Simulation summary

With MACE-MPA-0 (machine-learned potential), we obtain for ordered Na0.5Li1.5S (P-4m2) an E_form of -1.2 eV/atom. With DFT-PBEsol, we obtain for LaYPS (R3m) a density of electronic states g(E) within roughly 0.2 eV on either side of the Fermi level of 0.337 states/eV per atom, an avg. Fermi velocity vF of 6.938 10⁵ m/s, a polycrystalline shear modulus in the Voigt-Reuss-Hill approximation of 52.74 GPa, an isotropic Young's modulus in the Voigt–Reuss–Hill (VRH) scheme of 132.1 GPa, a second-order elastic constant C11 of 155.3 GPa and a second-order elastic constant C12 of 45.53 GPa.